First-principles data

Task: estimate the DFT (r2SCAN) result for trigonal NbSiC₂ in P3m1, trigonal (ε_[0001] = -2.4%, uniaxial).
Answer: mean transverse strain 0.638 %

Task: estimate the DFT (LDA) result for monoclinic Fe₂Mn in C2/m, monoclinic (ε_[001] = +1.2%, uniaxial).
Answer: magnetic moment 0.00 μB per atom